formula & case & functional & remark & infrared intensity (per cell, field normal to the surface) [km/mol] \\
\hline
2×1-reconstructed (100) face of silicon with one hydrogen atom chemisorbed on every dimer atom & band of the umbrella of CH3 bonded to C (one mode per cell) at the reacting site after the step Si-H* + Si(nPr)Cl3 → Si-Si(nPr)Cl2* + HCl, supercell cross-section 1.2 nm² & DFT-PBEsol & not checked against measurements; the product may have lower forms & 3.1 \\
α-cristobalite SiO2(101) with 4.9 NH2 per nm² & band of the bend of NH bonded to two Si (one mode per cell) at the reacting site after the step N-H* + SiMe3(NMe2) → N-SiMe3* + HNMe2, 1.6 nm² cell & r2SCAN+rVV10 & not checked against measurements; one of several forms of this termination; the product may have lower forms & 110 \\